Simulation summary

Compound & Symmetry & System & Functional & Remark & Result & measured \\
\hline
FeSi & P63/mmc & started as wurtzite & MACE-MPA-0 (machine-learned potential) & - & formation enthalpy 0.22 eV/atom & FeSi (FeSi type, P213): formation enthalpy -19.2 kcal/mol \\
SiWO$_5$ & Amm2 & - & hybrid DFT (HSE06) & - & computed bandgap 0.00 eV & - \\
wurtzite aluminum phosphide & P6$_3$mc & at a pressure of 0.5 GPa & DFT-PBEsol & - & volume per atom 20.4 Å3/atom & - \\
Al$_3$W & I4/mmm & - & PET-MAD-S 1.6 (machine-learned potential) & - & frequency of the lowest Γ-point optical mode (negative values denote imaginary frequencies) 186.9 cm-1 & - \\
ScCo2 & Fd-3m & - & DFT-PBE & - & average DOS within approximately ±0.2 eV of the Fermi level 1.119 states/eV per atom; electron spin polarization in an energy window around E$_F$ -48.15 %; maximum spin magnetic moment on a single atom 1.090 Bohr magnetons & - \\
Au$_4$Ru & R$\bar{3}$m & +1.5% (0001) biaxial strain & DFT (r2SCAN) & - & computed bandgap 0.00 eV & - \\
Fe2Co2Pt & I4mm & - & MACE-MPA-0 (machine-learned potential) & doubtful: it relaxed to a cell whose proportions differ from the given one's by over 8%; without LO-TO splitting & highest optical phonon frequency at Γ 235 cm-1 & - \\
V$_3$HfSe$_8$ & P1 & - & DFT-PBE & - & formation enthalpy -0.66 eV/atom & - \\